First-principles data

- (121)-oriented tetragonal Ba₂GdTaO₆ surface: DFT (r2SCAN) surface formation energy 1.31 J/m^2
- Ni5SiB (space group P4/mmm), (111) surface: DFT (r2SCAN) vacuum work function 5.00 eV